When N on O's site in amorphous InGaZnO4 (Fermi level at the conduction band minimum, against ½N2 and ½O2) is calculated with HISS (remark: a learned potential made the glass; not checked against measurements, and a related check on crystals missed), the formation energy standard deviation among defect sites, charge +1 is 0.45 eV and the formation energy standard deviation among defect sites, charge -1 is 0.22 eV.